Simulation summary

Formula  Symmetry  System  Functional  Remark  Result
ordered In₀.₇₅Al₀.₂₅N  Cm  -  r2SCAN meta-GGA  -  average linear thermal expansion coefficient at 200 K 2.5 ×10⁻⁶ K⁻¹; average linear thermal expansion coefficient at room temperature 4.0 ×10⁻⁶ K⁻¹; average linear thermal expansion coefficient at 400 K 4.8 ×10⁻⁶ K⁻¹; average linear thermal expansion coefficient at 500 K 5.2 ×10⁻⁶ K⁻¹; average linear thermal expansion coefficient at 700 K 5.7 ×10⁻⁶ K⁻¹; average linear thermal expansion coefficient at 1000 K 5.9 ×10⁻⁶ K⁻¹
InCaBr₃  Cmcm  electron carriers  r²SCAN + SOC  -  (S²σ/τ)_max at room temperature 13 ×10¹⁰ W/(m K² s); (S²σ/τ)_max at T = 600 K 30 ×10¹⁰ W/(m K² s); (S²σ/τ)_max at T = 900 K 42 ×10¹⁰ W/(m K² s)
CuGaS2  Pmn21  -  r²SCAN + SOC  The undoped crystal's own electrons and holes change the coefficient by 10 μV/K or more up to 10¹⁹ per cm³ at 300 K, up to 10²⁰ at 600 K and up to 10²⁰ at 900 K, and the second set's often at heavier doping and lower temperature too. Those values, of which some even have their sign reversed, hang on the gap, and on giving electrons and holes the same relaxation time. r2SCAN can close a real gap. HSE06 gives these bands a gap of 0.73 eV  thermoelectric power of the undoped crystal at room temperature -40 uV/K; thermoelectric power of the undoped crystal at 600 K -30 uV/K; thermoelectric power of the undoped crystal at 900 K -33 uV/K
ZrCu₂Se₂S  C2/m  positive charge carriers (holes)  r²SCAN + SOC  The undoped crystal's own electrons and holes change the coefficient by 10 μV/K or more up to 10¹⁸ per cm³ at 600 K and up to 10¹⁹ at 900 K, and the second set's often at heavier doping and lower temperature too. Those values, of which some even have their sign reversed, hang on the gap, and on giving electrons and holes the same relaxation time. r2SCAN usually makes a gap too narrow. HSE06 gives these bands a gap of 1.15 eV  Seebeck coefficient α for a doping density of 1e+18/cm³ at 600 K 542 uV/K; Seebeck coefficient α for a doping density of 1e+19/cm³ at 600 K 436 uV/K; Seebeck coefficient α for a doping density of 1e+20/cm³ at 600 K 254 uV/K; Seebeck coefficient α for a doping density of 1e+21/cm³ at 600 K 119 uV/K
SrZrF6  Cmme  -  r2SCAN meta-GGA  has imaginary modes  ε_s 10.6
antimonic oxide (Sb₂O₅)  Cmmm  -  r2SCAN meta-GGA  has imaginary modes; without LO-TO splitting  highest phonon wavenumber at q = 0 (without LO–TO splitting) 913 cm-1
Al₇FeBi₄O₁₈  P2  -  r²SCAN+U and HSE06  -  elastic constant C46 0.3 GPa
MnP-type palladium monosilicide  Pnma  evaluated at temperature T = 600 K  r2SCAN meta-GGA  metallic, and in good metals electrons carry most of the heat; by r2SCAN, their part is 49 W/(m K) at 300 K; the lattice part leaves out scattering by electrons, so may be too high  phononic part of the thermal conductivity 3.1 W/m-K; monoisotopic lattice thermal conductivity 3.1 W/m-K; lattice thermal conductivity including grain-boundary scattering (100 nm grains) 2.4 W/m-K; lattice thermal diffusivity α_L 1.1 mm²/s; volumetric heat capacity at constant volume 2.74 MJ/(m³ K); specific-heat-weighted anharmonic phonon linewidth in percent of frequency 3.7
CoCa₂SrF₈  P2/m  -  r²SCAN+U and HSE06  -  ω_LO,max 464 cm-1
AuCoO₂  R-3m  -  r²SCAN+U  -  specific heat at constant volume at 298 K 0.253 J/g·K
CoMn3O8  R-3m  -  r²SCAN+U+rVV10  -  one-dimensional r.m.s. amplitude of vibration of cobalt atoms at 298 K 0.070 angstrom; one-dimensional r.m.s. amplitude of vibration of manganese atoms at 298 K 0.072 angstrom; one-dimensional r.m.s. amplitude of vibration of oxygen atoms at 298 K 0.080 angstrom
MnCoSe₂  P-4m2  -  r²SCAN+rVV10  without LO-TO splitting  highest phonon wavenumber at q = 0 (without LO–TO splitting) 256 cm-1
YKGeS₄  P2₁  -  r²SCAN+rVV10 and r²SCAN  -  frequency ω of the strongest infrared-active mode 240 cm-1; absolute infrared intensity of the most intense band 371 km/mol; infrared intensity sum 1994 km/mol; ω_LO,max 448 cm-1
Zr₄MgO₉  C2/m  positive charge carriers (holes)  HSE06 + SOC  The holes are so heavy that they may hop rather than move in bands, which the calculation assumes  Seebeck coefficient α for a doping density of 1e+18/cm³ at 600 K 716 uV/K; Seebeck coefficient α for a doping density of 1e+19/cm³ at 600 K 518 uV/K; Seebeck coefficient α for a doping density of 1e+20/cm³ at 600 K 322 uV/K; Seebeck coefficient α for a doping density of 1e+21/cm³ at 600 K 142 uV/K
InCdAgS₃  Cm  -  HSE06 + SOC  -  n_i(900 K) 2e+16 per cm³
CrMnAsO₆  P4₂nm  -  r²SCAN+U and HSE06  signs depend on the cell's orientation  e15 0.16 C m⁻²; e31 0.16 C m⁻²; e33 -0.11 C m⁻²